Calculated properties

Task: estimate the DFT-HSE06 result for the Ta_Nb defect (site 2 of 2) in AlNbO₄ (aluminium niobate) (P2) (dopant: Ta, 8.33%) (remark: doubtful: the cell isn't fully relaxed).
Answer: calculated widest gap near the Fermi level 4.782 eV and calculated gap between filled and empty levels 4.782 eV